With r2SCAN, we obtain for GaSc3N3As (P3m1) a formation energy per atom of -1.18 eV per atom.